With HSE06, we obtain for uranium oxysulphide (P4/nmm, no. 129) a net moment of 0.67 μB per atom. With PBEsol, we obtain for CuFeSb (R3m, no. 160) a bulk modulus of 110 GPa. Calculations on a neutral Na vacancy (site 1 of 2) in Na2CdSnO4 (P2/m) (32-atom cell) with HLE17 yield a net spin moment of the cell of 1.006 μB and a largest spin moment on one atom of 0.117 μB. Calculations on In substituting for Ga (site 2 of 3) in Ca2ZnGa4Al3 (C222) (1 in 12) with HSE06 yield a density of states within about 0.4 eV of the Fermi level of 0.193 states/eV per atom. With r2SCAN, we obtain for the Ba₂InPt₂(100) surface (C2/c, no. 15) (10.1 Å thick film) a work function of 2.26 eV. With PBEsol, we obtain for ordered BaCoSi₀.₅Ge₀.₅ (Imma, no. 74) an energy of formation of -0.46 eV per atom. Calculations on Cs₂NiRh₂S₄ (Fmmm, no. 69) with HSE03 yield a net moment of 0.22 μB per atom. Calculations on Y2PdGa (Fm-3m) with optB88-vdW yield a density of states within about 0.4 eV of the Fermi level of 0.677 states/eV per atom. Calculations on Fe₂NiPt (I-4m2, no. 119) with r2SCAN yield a net moment of 1.79 μB per atom. With rev-vdW-DF2, we obtain for Pt10CdSbSi2 (I4/mmm) a density of states within about 0.4 eV of the Fermi level of 0.324 states/eV per atom. Calculations on Mo on the Ta site (Mo_{Ta}) in AuHf₂Ta (P4/mmm, no. 123) (1/8 substitution) with mTASK yield a density of states within about 0.4 eV of the Fermi level of 0.806 states/eV per atom. With PBEsol, we obtain for the ordered Mg₀.₄Cd₀.₆S₀.₂Te₀.₈(010) surface (Cm, no. 8) (9.0 Å thick film) a surface energy of 0.32 J/m². Calculations on Mg substituting for In (next to 4 Ag and 6 Au) in Au3Ag2In3 (C2/m) (1 in 9) with r2SCAN yield a density of states within about 0.4 eV of the Fermi level of 0.283 states/eV per atom. With r2SCAN, we obtain for S on the O site (S_{O}) in a sheet of I₂O₂Sr₂Zn (1/8 substitution) an ionization potential of 5.34 eV. With r2SCAN+SOC, we obtain for Nb substituting for Hf in HfRu2FeC (P2/m) (1 in 6) a density of states within about 0.4 eV of the Fermi level of 0.437 states/eV per atom. With r2SCAN, we obtain for Sn substituting for Bi in Gd6FeBi2 (P-62m) (1 in 6) a density of states within about 0.4 eV of the Fermi level of 0.733 states/eV per atom, a spin polarisation near the Fermi level of 7.14 %, a net spin moment of the cell of 144.8 μB and a largest spin moment on one atom of 7.523 μB.